DFT results

With PBE+D3, we obtain for ordered Si0.5Ge0.5O2 (No. 20) (remark: doubtful: it includes the strain energy of another functional's geometry) a ΔH_mix relative to SiO2 (P41212) and GeO2 (P41212) of 12.87 meV per atom.